spinel ZnGa2O4 (Fd-3m), Ti substituting for Zn, 1 in 4
functional: DFT-r2SCAN
a: 8.381 Å
mean dopant-site bond length (CN = 4): 2.025 Å
relative change in mean atomic volume: 1.927 %

Hf2Ta4C5 (C2/m), B atom occupying a C lattice site (B_C) (next to 6 Hf), 1 in 15
functional: DFT-r2SCAN
a: 6.023 Å
b-axis length: 3.475 Å
cell length c: 14.21 Å
mean dopant-site bond length (CN = 6): 2.399 Å
relative change in mean atomic volume: 0.768 %

Fr2NaTlCl6 (Fm-3m), Hg atom occupying a Na lattice site (Hg_Na), 1 in 4
functional: DFT-r2SCAN
a: 10.78 Å
mean dopant-site bond length (CN = 6): 2.709 Å
relative change in mean atomic volume: 0.577 %

L12 Fe3Ga, Ca atom occupying a Ga lattice site (Ca_Ga), 1 in 8
functional: DFT-PBEsol
a: 3.632 Å
mean dopant-site bond length (CN = 12): 2.667 Å
relative change in mean atomic volume: 2.824 %